1. Zn–O cleavage by HCl(aq) in Zn(OH)(H2O)2–OIn(OH)2(H2O) (In, Ga, Zn or Sn oxide model cluster, e.g. for IGZO or ITO), 3 further explicit waters, etchant at 1 mol/L, its parts already together, a path on which the metal first binds the new group: r2SCAN-D4/SMD//B3LYP-D4 (remark: this method missed its lab check; includes the metal's uptake of water; the metal may hold too few waters; forms with a further bridge, which can be much lower, were left out) ΔG(separated reactants → reactant complex) at 25 °C -55.5 kJ/mol, activation free energy from the separated reactants to the first transition state (Zn–Cl bond formation) at 25 °C -47.7 kJ/mol, relative Gibbs energy ΔG of the intermediate (bond uncleaved, incoming non-water group bound to the metal, 25 °C, separated reactants as zero) -77.9 kJ/mol, Gibbs free energy change ΔG on going from the separated reactants to the second TS (Zn–O scission) at 25 °C -50.3 kJ/mol, relative Gibbs energy of the post-reaction complex (25 °C, separated reactants as zero) -73.2 kJ/mol
2. MeOH adsorbed on α-cristobalite SiO2(101) with 4.9 F per nm², coverage 0.61 per nm², intact: HSE06-D3//r2SCAN+rVV10 (remark: not checked against measurements) ΔE_ads (negative means binding) -0.37 eV